DFT results

HSE06-D3(BJ)//r2SCAN+rVV10 predicts that the etch step (*O)3Si(OH) + H2O(g) → (*O)2Si(OH)2 + *OH (H2O breaking the Si-O back bond) on amorphous SiO2 with 4.1 OH per nm² (at a site where one Si atom starts bonded to O at 1.59, O at 1.61, O at 1.64, O at 1.65 Å, 1.45 nm² cell) (remark: r2SCAN+rVV10 missed its lab check on barriers; a higher saddle may lie on the way; one patch of a glass that a learned potential made; one site of one small amorphous model; the surface is metastable, as it has a lower form) has an intrinsic activation energy (relative to the adsorbed reactant) of 1.71 eV, a transition-state energy relative to the separated reactants of 0.97 eV and an E<sub>b</sub>,rev of 2.10 eV.
rev-vdW-DF2//r2SCAN+rVV10 predicts that the reaction Si-H* + Hf(NEt2)4 → Si-Hf(NEt2)3* + HNEt2 (ligand exchange on a hydrogen-ended surface) on H-terminated Si(100)-(2×1) with one H per dimer atom (1.18 nm² slab cell) (remark: not checked against measurements; a lower path may exist; crowded by its periodic images) has an activation barrier from the adsorbed state of 0.67 eV, a transition-state energy relative to the separated reactants of -0.24 eV and an activation energy of the reverse reaction starting from the adsorbed products of 0.18 eV.
rev-vdW-DF2//r2SCAN+rVV10 predicts that the etch step *WF + *F → WF2(g) (the W is an adatom, and takes F from the terrace) on W(110) with 0.9×10¹⁴ F/cm² on its terrace (lateral cell area of 1.13 nm²) (remark: not checked against measurements) has an energy barrier of 0.49 eV and an E<sub>a</sub>,rev (from the adsorbed products) of 0.72 eV.
rev-vdW-DF2//r2SCAN+rVV10 predicts that the reaction SiH3Cl(g) → SiH3* + Cl* (dissociative adsorption; SiH3 goes to the Ge atom and Cl to the Si atom) at neighbouring atoms of two dimers in one row (bare Si and bare Ge) on 2×1-reconstructed Si(001), otherwise H-terminated (2.36 nm² slab cell) (remark: r2SCAN+rVV10 missed its lab check on barriers) has an activation barrier from the adsorbed state of 0.32 eV, a transition-state energy relative to the separated reactants of -0.34 eV, an energy barrier of the reverse step of 1.99 eV and an energetic span of the reaction path (largest rise from any state to a later one) of 0.32 eV.
rev-vdW-DF2//r2SCAN+rVV10 predicts that the reaction O-H* + Mo(NtBu)2(NMe2)2 → O-Mo(NtBu)(NHtBu)(NMe2)2* (Mo(NtBu)2(NMe2)2 = bis(tert-butylimido)bis(dimethylamido)molybdenum) on amorphous Ta<sub>2</sub>O<sub>5</sub> surface bearing 4.7 OH groups per nm² (lateral cell area: 1.27 nm²) (remark: r2SCAN+rVV10 missed its lab check on barriers; a lower, reacted state exists; crowded by its periodic images; one patch of a glass that a learned potential made; the slab has a lower form) has an E<sub>a</sub> from the adsorbed state of 0.54 eV.
HSE06-D3(BJ)//r2SCAN+rVV10 predicts that the etch step (*Ge)2(*GeH)GeH + HF(g) + H2O(g) → (*Ge)2(*GeH)GeF + H2(g) + H2O(g) (HF replacing H, with H2O as the proton's relay) on H-terminated Ge(100)-(2×1) (one H per dimer atom) (periodic slab with a lateral area of 1.28 nm²) (remark: r2SCAN+rVV10 missed its lab check on barriers) has an energy barrier from the adsorbed reactants to the transition state of 1.60 eV, a transition-state energy relative to the separated reactants of 0.88 eV and a reverse barrier height measured from the adsorbed product state of 1.57 eV.
rev-vdW-DF2//r2SCAN+rVV10 gives the reaction N-H* + B2H6 → N-B2H5* + H2 (first ligand exchange) on β-Si<sub>3</sub>N<sub>4</sub>(0001), surface coverage 6.0 NH<sub>2</sub> nm⁻² and 6.0 NH nm⁻² (1.50 nm² slab cell) (remark: r2SCAN+rVV10 missed its lab check on barriers; a higher saddle may lie on the way; other bonds change too; the saddle covers only a later part of the step) a barrier height with respect to the start of the path of 1.60 eV, a transition-state energy relative to the separated reactants of 0.83 eV and an activation energy of the reverse reaction starting from the adsorbed products of 1.64 eV.
HSE06-D3(BJ)//r2SCAN+rVV10 predicts that the reaction SiH3Me → SiH2Me* + H* (SiH3Me = methylsilane) on amorphous Al2O3 with 7.2 OH per nm² (1.11 nm² cell) (remark: r2SCAN+rVV10 missed its lab check on barriers; includes a surface proton's move; one patch of a glass that a learned potential made; the slab has a lower form) has an E<sub>a</sub> from the adsorbed state of 1.04 eV.